Calculated properties

Within r2SCAN, the (0001) surface of PtAg2 (P-3m1) is found to have a work function of 4.70 eV.
Within r2SCAN+rVV10, Ag2CdSiS4 (Pc) is found to have a volume of 21.9 Å³/atom.
Within r2SCAN+rVV10, As2S5 (Fdd2) is found to have a volume of 27.5 Å³/atom.
Pb4Ti2Sb2O13 (P1) was studied in r2SCAN+rVV10, where its density equals 8.10 g/cm³, its energy above competing phases equals -31 meV/atom and its cohesive energy equals 5.18 eV/atom.